Simulation summary

crystal  case  functional  remark  thermodynamic charge-state transition energy (+4/+2) measured from the valence band top of amorphous HfO2 [eV]
O-vacancy defect with 2 added H near the interface of amorphous HfO2 on amorphous SiO2, model 2  0.3 Å deep in a-HfO2, measured from interface 1  HISS  one site in one model; the passivant doesn't stay bonded at the defect; includes a wider rearrangement of the stack; an unsure charge correction; its depth differs with its charge; the same calculation in HSE06 missed its lab check  3.28